Calculated properties

| Compound | Symmetry | Theory | Result |
|---|---|---|---|
| TlBH4 | Imm2 | r²SCAN shifted to the HSE06 gap with spin–orbit coupling | direct-transition absorption onset at α = 1 × 10⁴ cm⁻¹ 4.37 eV; calculated offset of the absorption onset above the band gap 0.44 eV; direct-transition absorption onset at α = 10 × 10⁴ cm⁻¹ 4.75 eV; direct absorption coefficient at 589 nm 0.00 per μm; ideal PCE at 0.5 μm absorber thickness (direct transitions only) 0.0 % |
| Mn5Co | P4/mmm | r2SCAN meta-GGA | unscreened Drude plasma energy 4.14 eV; lowest principal unscreened plasma frequency 2.90 eV; lowest bulk plasmon energy 14.46 eV; αs (opaque sample) 46 %; T_vis of a 10 nm film 28 %; width of the hyperbolic frequency range 0.00 eV |
| Zr-Co-Ir-Sn compound ZrCoIrSn | F-43m | r2SCAN meta-GGA | average Zr Bader charge 1.62 e; average Co Bader charge -0.15 e; average Ir Bader charge -1.76 e; average Sn Bader charge 0.29 e |
| Pd5AgGa | P4/mmm | r2SCAN meta-GGA | plasma energy ħω_p 5.13 eV; root-mean-square Fermi velocity 5.55 ×10⁵ m/s; ρλ 12.5 ×10⁻¹⁶ Ω m²; ωp,min 4.58 eV; ħω_p (max) 5.39 eV; figure of merit ρλ along the optimal transport axis 11.3 ×10⁻¹⁶ Ω m² |